Crystal & System & Method & Remark & F 1s BE (vs. E_vac of the adsorbate-free surface, one-point calibration to experiment) [eV] \\
\hline
fluorinated monoclinic HfO₂(-111) surface (18.3 F/nm²) & F atom (bonded to Hf of the surface) of reacted SF4 (split into F3S (with no bond to the surface) and F (on Hf)), coverage 0.76 per nm² & HSE06 ΔSCF on r2SCAN+rVV10 geometries & its lab check passed, but had no case like this; the surface is metastable, as it has a lower form; other products may be lower & 691.46 \\
bare, unpassivated (10-10) AlN & F atom (in C4F3; bonded to C; F-C 1.34 Å; one of 2 alike) of reacted hexafluorobutadiene (split into 3 × F (on Al) and C4F3 (on Al and N)), coverage 1.08 per nm² & r2SCAN ΔSCF on r2SCAN+rVV10 geometries & its lab check passed, but had no case like this; other products may be lower & 691.00 \\